Simulation summary

crystal; symmetry; case; method; remark; result; experiment
a free-standing (110) film of 6 cation layers cut from tetragonal (P42/nmc) Hf0.5Zr0.5O2; -; indexed on a 3.6 × 3.6 × 5.2 Å cell, Hf and Zr in alternate planes, with 1 × (O added as a peroxide) on each face per 26 Å² cell; one-shot HSE06 on r²SCAN+rVV10 orbitals and geometries; "not checked against measurements; it may have no barrier to the lower form; only metastable"; "γ_surf (mean of both faces, relative to the crystal and free O2 at 0 K) 1.8 J/m2; formation energy relative to monoclinic P21/c bulk and gas-phase O2 at 0 K 624.8 meV per cation; reaction energy per O added to the bare film as a peroxide from O2 (negative if favourable) 0.026 eV; Δ(E_vac − E_VBM) relative to the bare film (bulk VBM, mean of the two faces) -0.20 eV"; -
slab model of the cubic HfO2 (111) surface (Fm-3m, free-standing, 2 cation layers); -; zero adsorbate coverage; LDA on r²SCAN+rVV10 geometries; not checked against measurements; "γ_surf (mean of both faces) 1.3 J/m2; energy above the bulk monoclinic (P21/c) polymorph 1030.7 meV per cation; parent-crystal ΔE vs. bulk monoclinic (P21/c) 166.0 meV per cation; abs. face-to-face vacuum-level offset 0.00 eV"; -
a free-standing (010) film of 12 cation layers cut from θ (C2/m) Al2O3; -; indexed on a 11.8 × 2.9 × 5.6 Å cell, bare; PBEsol on r²SCAN+rVV10 geometries; not checked against measurements; "γ_surf (mean of both faces) 2.0 J/m2; energy relative to the bulk α (corundum, R-3c) phase 420.2 meV per cation; energy of the crystal that it was cut from relative to the bulk α (corundum, R-3c) phase 94.7 meV per cation; abs. face-to-face vacuum-level offset 0.13 eV"; -
slab model of the orthorhombic Pca21 ZrO2 (100) surface (free-standing, 6 cation layers); -; polar axis [001], HCl-covered surfaces (1 HCl/26 Å² each); LDA on r²SCAN+rVV10 geometries; not checked against measurements; "γ_surf (mean of both faces, relative to the crystal and free HCl at 0 K) 0.4 J/m2; formation energy relative to monoclinic P21/c bulk and gas-phase HCl at 0 K 158.7 meV per cation; parent-crystal ΔE vs. bulk monoclinic (P21/c) 40.1 meV per cation; ΔE per adsorbed HCl with respect to the clean film (negative when adsorption is favored) -2.079 eV"; -
ruthenium monoaluminide; Pm-3m; (501) slab, unreconstructed, vicinal to Al-ended (100), second lowest-energy edge termination in PBEsol at midway chemical potentials, whose least coordinated atom is Al with 8 neighbours, with 0.5 fewer Al atoms per period than the crystal and its terraces would have; DFT (PBEsol); not checked against measurements; γ_surf (chemical potentials midway between the pure elements' limits) 1.8 J/m2; -
NiSi; Pnma; (201) surface, outer planes as cut: Ni/Si/Si/Ni at depths of 0.0/0.4/0.6/1.0 Å, axes: 5.2 × 3.4 × 5.6 Å; optB88-vdW//rev-vdW-DF2; not checked against measurements; γ_surf 2.1 J/m2; -
self-supporting (112)-cut sheet of tetragonal anatase (I41/amd) TiO2 made up of 10 layers of cations; -; zero adsorbate coverage; one-shot HSE06 on r²SCAN+rVV10 orbitals and geometries; not checked against measurements; γ_surf (mean of both faces) 0.9 J/m2; -
freestanding AlN thin film with (0001) orientation and 6 cation layers derived from the wurtzite structure (P63mc); -; 2×2 in-plane supercell, A = 33 Å², 3 NH2⁻ added to the positive termination and an equal number of H⁺ to the negative one; one-shot HSE06 on r²SCAN+rVV10 orbitals and geometries; not checked against measurements; "γ_surf (mean of both faces, relative to the crystal and free NH3 at 0 K) 0.6 J/m2; formation energy from bulk wurtzite (P63mc) and free NH3 molecules at 0 K 107.1 meV per cation"; -
tantalum disilicide; P6422; (10-10) slab, outer planes as cut: Ta/Si2/Si/Ta2 at depths of 0.0/0.7/1.3/2.1 Å; RPBE//rev-vdW-DF2; not checked against measurements; γ_surf (at mid-range chemical potentials) 2.4 J/m2; -
nickel monoaluminide; Pm-3m; (110) slab; rev-vdW-DF2; not checked against measurements; γ_surf 1.8 J/m2; -
Ti; P63/mmc; (11-24) surface, unreconstructed, vicinal to (0001); r²SCAN+rVV10 on rescaled PBEsol geometries; "not checked against measurements; run without spin, though a magnetic state lies lower"; γ_surf 2.5 J/m2; Ti (Im-3m): mean surface energy = 1.7 J/m² (high temperature, near melting point)
copper; Fm-3m; (110) slab, without surface reconstruction; DFT (PBEsol); not checked against measurements; γ_surf 1.9 J/m2; Cu (Fm-3m): mean surface energy = 1.67 J/m²